Computed values

1. Ge4 Pd2 Pt1 in #166: PBEsol enthalpy of formation -0.36 eV per atom
2. O4 Ru1 Ti1 in #12: SevenNet-0 (machine-learned potential) lowest optical-branch frequency at the BZ center (negative for an imaginary mode) 95.37 cm^-1